| Formula | Space group | Functional | Result |
|---|---|---|---|
| Ti4PbSrBa2O12 | Cm, #8 | GGA-PBE | average bond length from Sr to its 12 closest atoms 2.828 Å; average bond length from Pb to its 12 closest atoms 2.853 Å |
| TiZrSrBaO6 | Pmmm, #47 | DFT-LDA | average bond length from Sr to its 12 closest atoms 2.826 Å |
| Sr5BaKRb | Amm2, #38 | r2SCAN meta-GGA | average bond length from Sr to its 12 closest atoms 4.468 Å |